r2SCAN run on (11-1)-oriented Sc5O surface [C2/c] finished: surface energy γ = 1.31 J m-2
r2SCAN run on (10-12)-oriented Ru2YO6 surface [P-31m] finished: surface energy γ = 1.31 J m-2
r2SCAN+U run on (100)-oriented VMnCuO4 surface [Cmcm] finished: surface energy γ = 0.67 J m-2
r2SCAN+rVV10 run on BaCaF4 [Cmc21], (041) surface finished: surface energy γ = 0.54 J m-2
r2SCAN run on (10-12)-oriented AgLaTe2 surface [P3m1] finished: surface energy γ = 0.31 J m-2
r2SCAN+rVV10 run on (001)-oriented CrTa2 surface [I4/mmm] finished: surface energy γ = 3.00 J m-2
r2SCAN run on Mn6RuRh [P4/mmm], (110) surface finished: surface energy γ = 2.06 J m-2
r2SCAN run on (111)-oriented Zn2Mo3N surface [P4132] finished: surface energy γ = 2.26 J m-2
r2SCAN run on (013)-oriented Ga3Zn2Ni7 surface [Fmmm], treated as non-magnetic finished: surface energy γ = 1.60 J m-2
r2SCAN run on (110)-oriented Al2PbO4 surface [Ama2] finished: surface energy γ = 1.27 J m-2
r2SCAN+rVV10 run on (100)-oriented Bi2CdBa surface [I4/mmm] finished: surface energy γ = 0.65 J m-2
r2SCAN run on (10-10)-oriented Hf3AlN2 surface [P63/mmc] finished: surface energy γ = 1.81 J m-2
r2SCAN+rVV10 run on InGaP2S8 [P222], (001) surface finished: surface energy γ = 0.10 J m-2
r2SCAN run on (001)-oriented Bi8Zn3La4 surface [I-42m] finished: surface energy γ = 0.66 J m-2
r2SCAN run on (101)-oriented FeMnNiS4 surface [Imma] finished: surface energy γ = 0.77 J m-2
r2SCAN+rVV10 run on Sc5SbTe4 [I4/m], (001) surface finished: surface energy γ = 0.60 J m-2